DFT results

With r²SCAN+rVV10, we obtain for neutral antisite Ti on the Ge sublattice in Co1 Ge1 Ir1 Ti1 (I4̄m2, tetragonal) (cell size N_atoms = 32) (remark: doubtful: the moment doesn't fit the electron count, so bands are partly filled on this k-mesh) a total magnetic moment per cell of 1.269 μB and a largest atomic spin magnetic moment of 0.442 μB. Calculations on K substituting for Cs in Cs2MoCl4Br2 (I4/mmm) (1 in 8) with r²SCAN+D3(BJ)-ATM yield a total magnetic moment per cell of 8 μB and a largest atomic spin magnetic moment of 1.495 μB. Calculations on Sn at the In position in a sheet of InS (indium monosulfide) (substituted fraction x = 1/18) with TM (remark: doubtful) yield a total magnetic moment per cell of 0.500 μB and a largest atomic spin magnetic moment of 0.083 μB. Calculations on the neutral At self-interstitial in At1 Ba1 H2 (Cm, monoclinic) (cell size N_atoms = 32) with DFT (LDA) (remark: doubtful: the cell, or its vacuum, may be too small for this result) yield a total magnetic moment per cell of 0.157 μB and a largest atomic spin magnetic moment of 0.046 μB. Calculations on Cd at the In position in Al5 As4 In1 P2 (Pm, monoclinic) (substituted fraction x = 1/4) with AK13 (remark: doubtful: the moment doesn't fit the electron count, so bands are partly filled on this k-mesh) yield a total magnetic moment per cell of 0.766 μB and a largest atomic spin magnetic moment of 0.119 μB. With DFT-PBEsol, we obtain for Fe substituting for Si in monoclinic Cu2SiS3 (Cc) (1 in 6) a total magnetic moment per cell of 4 μB and a largest atomic spin magnetic moment of 2.929 μB. Calculations on the neutral At self-interstitial in At1 O1 Tl3 (P6₃/mmc, hexagonal) (cell size N_atoms = 30) with DFT-PBEsol yield a total magnetic moment per cell of 0.995 μB and a largest atomic spin magnetic moment of 0.224 μB. Calculations on Zr at the Fe position in epsilon-iron monosilicide (P2₁3, cubic) (substituted fraction x = 1/32) with DFT-r2SCAN (remark: doubtful: the moment doesn't fit the electron count, so bands are partly filled on this k-mesh) yield a total magnetic moment per cell of 28.13 μB and a largest atomic spin magnetic moment of 1.845 μB. With DFT-r2SCAN, we obtain for Bi at the Se position in As1 Cu1 Ga2 Se2 (I4̄m2, tetragonal) (substituted fraction x = 1/10) a total magnetic moment per cell of 1 μB and a largest atomic spin magnetic moment of 0.183 μB. Calculations on Mg substituting for Si in Bi4Si3O12 (I-43d) (1 in 6) with mTASK yield a total magnetic moment per cell of 2.002 μB and a largest atomic spin magnetic moment of 0.148 μB. With DFT-PBEsol, we obtain for a neutral missing O atom (4-fold site) in O12 Re1 Sc6 (R3̄, rhombohedral) (cell size N_atoms = 38) a total magnetic moment per cell of 4 μB and a largest atomic spin magnetic moment of 1.225 μB. With DFT-r2SCAN, we obtain for Cl at the Se position in Ag2 Be1 Se4 Sn1 (I4̄, tetragonal) (substituted fraction x = 1/16) a total magnetic moment per cell of 1 μB and a largest atomic spin magnetic moment of 0.196 μB.